Calculated properties

According to r2SCAN meta-GGA, a neutral H interstitial in Al2GaN3 (P2) (24-atom cell) has a largest shift of a host atom of 0.323 Å.
According to PBE+D3(BJ), a neutral O interstitial in SnTiS4 (P3m1) (24-atom cell) has a largest shift of a host atom of 0.813 Å.